At the r2SCAN level, a Zn atom (bonded to 4 O at 1.86 to 2.22 Å) in amorphous gallium-zinc oxide (1:5 Ga:Zn) (no defects, quench #5) (remark: such values missed their lab check; a learned potential made the glass) shows a quadrupole coupling C_Q of ⁶⁷Zn of -40.4 MHz and a field-gradient asymmetry η of 0.34.

According to LAK with a full core hole on r2SCAN geometries, an O atom (of a hydroxyl; neighbours Zn at 1.96 Å (which has 4 O), In at 2.30 Å (6 O), In at 2.30 Å (5 O); H at 0.975 Å; 0.98 Å from the defect) at interstitial H (charge +1; as a hydroxyl; nearest metals In at 2.6 Å, Zn at 2.6 Å, In at 2.7 Å, In at 2.7 Å and In at 3.0 Å) in amorphous indium-zinc oxide (2:1 In:Zn) (remark: such values missed their lab check; a learned potential made the glass; includes a lasting rearrangement of the glass) has a shift of the onset of the O K-edge absorption (relative to the same atom without the defect) of 1.97 eV and a shift of the centroid of the O K-edge absorption (relative to the same atom without the defect) of 1.28 eV.

According to rev-vdW-DF2, Mo(CH2CHCH2)Cp(CO)2 adsorbed on Mo(110) precovered with 9.1 O per nm² (1.75 nm² cell) (remark: this method missed its lab check on clean surfaces) has an adsorption energy (negative if bound) of -3.39 eV.

According to rev-vdW-DF2, gaseous Hf2(NMe2)8 in the saturated vapor over solid Hf2(NMe2)8 (crystalline molecular solid, C2/c symmetry, primitive-cell Z = 2) (remark: this method missed its lab check on differences between like compounds; melting and decomposition are ignored; this method overstates metal-organics' vapor pressures, on average over tenfold; a very soft mode may overstate the entropy and pressure; this functional's sublimation energies depend on the pseudopotentials) has a mole fraction (at the temperature where the vapor pressure is 1 Torr) of 6e-12.

At the transition-state theory with Eckart tunneling on r2SCAN-D4//ωB97X-D3(BJ) level, the gas-phase formation of TaClI4 and BCl2I from TaI5 and BCl3 via ligand exchange (remark: not checked against measurements) shows a log10 of the rate constant in cm³ molecule⁻¹ s⁻¹ (100 °C, high-pressure limit) of -18.5, a log10 of the rate constant in cm³ molecule⁻¹ s⁻¹ (200 °C, high-pressure limit) of -17.7, a log10 of the rate constant in cm³ molecule⁻¹ s⁻¹ (300 °C, high-pressure limit) of -17.2 and a log10 of the rate constant in cm³ molecule⁻¹ s⁻¹ (400 °C, high-pressure limit) of -16.9.

According to PBEsol, the band of the umbrella of CH3 bonded to C (2 modes per cell) at the reacting site after the step O-HfCl3* + iPrOH → O-HfCl2(OiPr)* + HCl (earlier: HfCl4 binds at O-H and loses Cl as HCl) on SiO2(101) (α-cristobalite, 4.9 single silanols/nm²) (1.6 nm² surface cell) (remark: not checked against measurements; another conformer than in r2SCAN+rVV10; the product may have lower forms; rough, from few k-points) has an infrared intensity (per cell, summed over both in-plane directions) of 37 km/mol.

According to r2SCAN ΔSCF on r2SCAN+rVV10 geometries, an S atom (in F3S, which has no bond to the surface; bonded to 3 F) of reacted SF6 (split into F3S (with no bond to the surface) and 3 × F (on Ga)) on bare GaAs(110) (coverage 0.74 per nm²) (remark: not checked against measurements; other products may be lower) has an initial-state part of the S 2p3/2 shift (relative to S bonded to 6 F in gaseous SF6) of -2.23 eV.

According to r2SCAN on HSE06 geometries, the Be-Si pair (BeB–SiB) in hexagonal BN (at the measured lattice, charge +1, spin 1/2, about C1 symmetry, nucleus: Si with 4 N at 1.63 to 1.99 Å, part of the defect, 4.06 Å from the atom with the most spin) (remark: the isotropic part lacks core polarization) has an isotropic ²⁹Si hyperfine coupling a of 2.71 MHz and an axial ²⁹Si hyperfine coupling b (A∥ = a + 2b) of -0.17 MHz.

According to HISS, a near-interface V_O–N defect in the o-Hf0.5Zr0.5O2(100)/a-Al2O3 stack (distance from interface 1 into the amorphous Al2O3: 0.7 Å) (remark: one site in one model; not checked against measurements) has a binding energy (positive if bound) relative to a free N atom (charge 0 before and after) of 5.93 eV and a binding energy (positive if bound) relative to a free N atom (Fermi level at the CBM of orthorhombic Hf0.5Zr0.5O2) of 9.18 eV.

At the HISS level, vanadium replacing Y in cubic Y2O3 in Ia-3, No. 206 (6-coordinate Y site, mean Y–O bond length 2.28 Å, spin-only moments 0 μB (charge +2) and 1 μB (charge +1)) (remark: such values missed their lab check) shows a vertical emission energy if radiative (electron capture at charge +2) of 2.85 eV and a vertical photoionization energy (electron release from charge +1) of 5.82 eV.

At the vdW-DF2 level, N2 on pristine TiN(111) with an outermost Ti layer (molecular adsorption, coverage 1.08 nm⁻²) (remark: the same calculation in r2SCAN+rVV10 missed its lab check; the program warned about an electronic state) shows an adsorption energy (negative if bound) of -2.64 eV.

According to r2SCAN molecular dynamics, the recoil ejection of SiI from the surface of H-capped Si(111) (one H per first-layer Si) functionalized with 0.9 I per nm² by displacement of H (single trajectory, recoil energy 30.81 eV, whole SiI group kicked along the outward surface normal, 3 Si–Si bonds to the surface, group's Si atom 2.49 Å below the topmost atom, 1.15 nm² cell, 0 K) has a rise of the SiI (at 8.57 fs) of 0.530 Å, a rise of the SiI (at 17.36 fs) of 1.06 Å, a rise of the SiI (at 26.26 fs) of 1.57 Å, a rise of the SiI (at 35.29 fs) of 2.07 Å, a rise of the SiI (at 44.46 fs) of 2.56 Å and a rise of the SiI (at 53.79 fs) of 3.06 Å.

At the r2SCAN+rVV10//rev-vdW-DF2 level, the reaction Pt(CH3)2(Cp)* → Pt(CH3)(Cp)* + CH3* on Pt(111) (remark: the same calculation in rev-vdW-DF2 missed its lab check; an adsorbate's ring lies on the surface, and has nearly left its metal) shows an activation barrier from the adsorbed reactant of 0.58 eV.

According to HSE06 on r2SCAN geometries, a Ga atom (bonded to 4 O; to 5 O without the defect; 3.33 Å from the defect) at interstitial H (charge +1; as a hydroxyl; nearest metals Ga at 2.5 Å, In at 2.6 Å, Ga at 2.6 Å, Ga at 2.7 Å and In at 2.8 Å) in amorphous indium-gallium oxide (1:5 In:Ga) (remark: such values missed their lab check; a learned potential made the glass; the sign means little, as η is near 1) has a quadrupole coupling C_Q of ⁷¹Ga of 21.6 MHz.

According to LAK on r2SCAN+rVV10 geometries, P-3m1 HfS2 doped with 6.2×10^20 cm^-3 Ta on Hf sites (4.17% substitution) (bulk van der Waals crystal, ordered neutral dopants, lattice fixed at undoped-host r2SCAN+rVV10 values, -3m site, without spin-orbit coupling) (remark: not checked against measurements; another form is close in energy, and other methods may prefer it) has a theoretical mean energy of the majority-spin impurity band in the gap (above the valence band edge) of 1.24 eV, a theoretical bottom of the majority-spin impurity band in the gap (above the valence band edge) of 1.13 eV, a theoretical top of the majority-spin impurity band in the gap (above the valence band edge) of 1.27 eV, a filling of the majority-spin impurity band in the gap of 100 %, a share on Ta of the majority-spin impurity band in the gap of 51 % and a share on Ta's neighbors of the majority-spin impurity band in the gap of 14 %.

At the HSE06 at r2SCAN's lattice level, the B-vacancy pair (BAl–VN) in wurtzite AlN in P63mc, No. 186 (Cs-symmetric defect, net charge +2) shows a mean distance from B to 3 N neighbours (for the defect's B) of 1.526 Å.

At the RPBE//rev-vdW-DF2 level, the bond scission of adsorbed Ni(CO)3 that gives Ni(CO)2* and CO* on the Al-terminated (100) surface of NiAl (remark: this method puts whole depositions too far uphill) shows a reaction energy (each species adsorbed separately) of -1.16 eV.

At the PBE0-D3(BJ) level, the gas-phase reaction Sc(Me-amd)3 → Sc(CH3NC(CH2)NCH3)(Me-amd) + HMe-amd (HMe-amd: N,N'-dimethylacetamidine, Me-amd: N,N'-dimethylacetamidinate) (remark: the same calculation in ωB97M-V missed its lab check on main-group barriers; the saddle lies below the separated products) shows an activation entropy at 298 K and 1 bar (one step) of -44 J/(mol K).

According to r2SCAN+rVV10, the band of the C-C stretch of CH bonded to two C and Ru (mixed with the bend of CH bonded to two C and Ru; the lower in wavenumber of 2 such; 5 modes per cell) at the reacting site after the step Ru(EtCp)2 → C14H17Ru* + H* (Ru(EtCp)2 dissociates at a C-H bond of an ethyl's CH3) on Ir(111) (clean) (1.0 nm² surface cell) (remark: the product may have lower forms) has a mean length of the stretching bonds of 1.430 Å, a Cartesian force constant between the bond's two atoms (along the bond) of 27.5 eV/Å² and a share of the named motion in the band of 47 %.

At the ωB97X-D3(BJ) level, the reactant complex of the gas-phase ligand exchange Hf(N(CH3)2)3Cp + AlH3 → HfH(N(CH3)2)3 + AlH2Cp (2S+1 = 1) shows a Hf-C distance (bond that the reaction breaks) of 2.49 Å, a Hf-C Mayer bond order (bond that the reaction breaks) of 1.81, a Al-H distance (bond that the reaction breaks) of 1.66 Å, a Al-H Mayer bond order (bond that the reaction breaks) of 0.58, a Hf-H distance (bond that the reaction forms) of 2.11 Å and a Hf-H Mayer bond order (bond that the reaction forms) of 0.36.

According to harmonic transition-state theory on rev-vdW-DF2, the reaction SiH3Cl* → SiH2Cl* + H* on Si-terminated PtSi(011) (axes b < a < c) precovered with 5.1 F per nm² (1.58 nm² cell) (remark: this method missed its lab check on clean surfaces' barriers) has a log10 of the forward rate constant in s⁻¹ (200 °C) of 4.7, a log10 of the forward rate constant in s⁻¹ (300 °C) of 6.1 and a log10 of the forward rate constant in s⁻¹ (400 °C) of 7.1.

At the TASK level, an H interstitial near the HfO2/GaAs(110) interface (0.0 Å into the GaAs from interface 2, the lower (110) face of GaAs against HfO2, bonded to 1 H at charge +1, bonded to 1 Hf at charge -1) (remark: one site in one model; shallow levels aren't counted; the defect moves or rebonds away from this site) shows a stable charge with the Fermi level at the VBM of GaAs of 1 e and a stable charge with the Fermi level at the CBM of GaAs of -1 e.

At the harmonic transition-state theory on RPBE//rev-vdW-DF2 level, the reaction cyclo[CCHCHCHCH]* → CHCHCHCHC* on Si/Ti-terminated C54-TiSi2(131) (axes a < b < c) shows a log10 of the forward rate constant in s⁻¹ (200 °C) of -4.0, a log10 of the forward rate constant in s⁻¹ (300 °C) of -0.9, a log10 of the forward rate constant in s⁻¹ (400 °C) of 1.3 and a log10 of the backward rate constant in s⁻¹ (300 °C) of 4.4.

At the G0W0@ωB97X-D3(BJ)//ωB97X-D3(BJ) level, gaseous Sb(tBu)Cl2 (name: (tert-butyl)dichloroantimony) (remark: not checked against measurements) shows a binding energy of occupied level 14 (counted from the highest, with levels of like energy grouped) of 19.0 eV, a binding energy of occupied level 15 (counted from the highest, with levels of like energy grouped) of 22.7 eV, a binding energy of occupied level 16 (counted from the highest, with levels of like energy grouped) of 24.5 eV, a binding energy of occupied level 17 (counted from the highest, with levels of like energy grouped) of 25.1 eV and a binding energy of occupied level 18 (counted from the highest, with levels of like energy grouped) of 25.8 eV.

At the HSE06 on r2SCAN geometries level, a Zn atom (bonded to 4 O; 3.26 Å from the defect) at an O vacancy holding one H (charge +1; as H on metal; the missing O was bonded to 2 In and 1 Ga; nearest metals Ga at 1.9 Å, In at 1.9 Å, In at 2.5 Å, Ga at 2.9 Å and Zn at 3.0 Å) in amorphous In-Ga-Zn oxide (In:Ga:Zn = 2:3:1) (remark: such values missed their lab check; a learned potential made the glass; the sign means little, as η is near 1) shows a quadrupole coupling C_Q of ⁶⁷Zn of 5.6 MHz.

At the r2SCAN ΔSCF on r2SCAN+rVV10 geometries level, a C atom (in a molecule with no bond to the surface; bonded to 3 H and C; one of 3 alike) of intact adsorbed GaEt3 on Ru(0001) with one fcc-bound H atom per top-layer Ru atom (areal coverage of 0.99 per square nanometer) (remark: its lab check passed, but had no case like this) shows a core-level C 1s binding energy (from the Fermi level, calibrated to one measured line) of 283.88 eV.

At the r2SCAN+rVV10 level, a freestanding HfO2 membrane with (001) faces and 6 cation layers, derived from the monoclinic P21/c polymorph (2×1 cell, bare faces, 2 samarium in place of hafnium and 1 oxygen vacancy per 53 Å² cell, dopants in the first cation layer from the surface) (remark: this method missed its lab check; includes a lasting rearrangement of the host; the doped film is only metastable with the dopants in the middle) shows a segregation energy from the film's middle (negative if favorable) of -1.402 eV per Sm.

At the LDA level, polar orthorhombic (Pca21) ZrO2 with Ga on 6.25% of the cation sites and compensating vacancies on 1.56% of the O sites (ε = 0% (biaxial), (111) film, Zr30Ga2O63 SQS supercell, uniform P reversal, oxygen moving across the cation planes via a Pbcm structure) (remark: not checked against measurements) shows a switching barrier of 125.9 meV per formula unit, an energy of the reversed state relative to the start, with the dopants left in place of 9.6 meV per formula unit and a spontaneous polarization (half the charge switched along c) of 71.2 μC/cm².

At the r2SCAN level, a Zn atom (bonded to 4 O at 1.95 to 2.00 Å) in amorphous indium-zinc oxide (1:2 In:Zn) (no defects, quench #3) (remark: such values missed their lab check; a learned potential made the glass) shows a quadrupole coupling C_Q of ⁶⁷Zn of -19.0 MHz and a field-gradient asymmetry η of 0.29.

At the r2SCAN+rVV10 level, the reaction Zn(C2H5)2(g) + NH2* → NH(ZnC2H5)* + C2H6(g) (exchange with a surface group; the two bonds swap partners) at a surface Ga atom on H-terminated GaN(0001) apart from the reaction site (3/4 ML H, with an H-terminated Ga neighbour, 1.05 nm² supercell) (remark: not checked against measurements; a barrierless path may exist; a higher saddle may lie on the way; the saddle covers only a later part of the step; the surface rearranged as it relaxed) shows an activation barrier (from the start of the path) of 1.62 eV, a transition-state energy (relative to the separated reactants) of -0.87 eV and an overall barrier (largest rise from any state to a later one, desorption included) of 1.77 eV.

According to r2SCAN, GeTe in R3m, No. 160 (polar rhombohedral structure, in compression along [10-10], other stresses relaxed) (remark: past the first instability in r2SCAN) has a transverse strain (along [-12-10], at 10% compressive strain) of 2.7 %, a transverse strain (along [-12-10], at 12% compressive strain) of 2.5 %, a transverse strain (along [-12-10], at 14% compressive strain) of 3.0 %, a transverse strain (along [-12-10], at 16% compressive strain) of 3.9 %, a transverse strain (along [-12-10], at 18% compressive strain) of 5.5 % and a transverse strain (along [-12-10], at 19% compressive strain) of 6.9 %.

At the binary-encounter-Bethe (BEB) theory on G0W0 levels//ωB97X-D3(BJ) level, gaseous SiMe2(OiPr) (name: isopropoxodimethylsilicon) (remark: not checked against measurements) shows an electron-impact ionization rate coefficient (Maxwellian electrons, kT = 2 eV) of 6.5e-16 m³/s, an electron-impact ionization rate coefficient (Maxwellian electrons, kT = 3 eV) of 4.4e-15 m³/s, an electron-impact ionization rate coefficient (Maxwellian electrons, kT = 5 eV) of 2.7e-14 m³/s and an electron-impact ionization rate coefficient (Maxwellian electrons, kT = 10 eV) of 1.4e-13 m³/s.